Simulation summary

An S atom (in ClOS; bonded to O and Cl, and to O of the surface) of reacted SOCl2 (split into ClOS (on O and Zr) and Cl (on Zr)) on clean m-ZrO2(-111) (0.75 nm⁻² coverage) was studied in r²SCAN ΔSCF on r²SCAN+rVV10 geometries (remark: not checked against measurements; other products may be lower), where its S 2p3/2 CLS, initial-state component, relative to S bonded to O and 2 Cl in SOCl2(g) equals 0.03 eV.
A zirconium–lithium defect pair (Zr(Si)–Li(i)) in quartz (silicon(IV) oxide) in P3221 (total magnetic moment 0 μB for q = +1 and 1 μB for q = 0) was studied in HSE (remark: such barriers missed their lab check, and real ones can be far lower), where its non-radiative electron-capture barrier by Marcus theory, starting from charge state +1 equals 0.03 eV.